DFT results

At the LAK on r2SCAN geometries level, an O atom (bonded to 1 In, 1 Ga and 1 Zn; 3.92 Å from the defect) at an O vacancy (charge 0; the missing O was bonded to 2 In, 1 Ga and 1 Zn; nearest metals Zn at 1.7 Å, Ga at 2.0 Å, In at 2.4 Å, In at 2.6 Å and Ga at 3.2 Å) in amorphous multicomponent oxide with In, Ga and Zn cations in a mole ratio of 4:1:1 (remark: such values missed their lab check; a learned potential made the glass) shows a quadrupole coupling C_Q of ¹⁷O of 4.55 MHz. According to HSE06 on r2SCAN geometries, an O atom (bonded to 2 Ga and 2 Zn; to 1 In, 1 Ga and 2 Zn without the defect; 2.94 Å from the defect) at interstitial H (charge -1; as a hydroxyl; nearest metals Zn at 2.4 Å, In at 2.6 Å, In at 2.7 Å, Ga at 2.9 Å and Zn at 2.9 Å) in amorphous multicomponent oxide with In, Ga and Zn cations in a mole ratio of 1:1:2 (remark: such values missed their lab check; a learned potential made the glass; it may ionize in a larger cell; metals trap two of the electrons, and in HSE06 such forms are almost never as stable as charge +1; includes a lasting rearrangement of the glass) has a quadrupole coupling C_Q of ¹⁷O of 2.53 MHz.